Formula, Space group, System, Method, Result
ScGa2AlO6, C2/c, -, HSE06 hybrid DFT, calculated widest gap near the Fermi level 5.016 eV; calculated gap between filled and empty levels 5.016 eV
(110) Mn2FeGe surface, F-43m, film thickness 4.0 Å, WC, work function 4.1 eV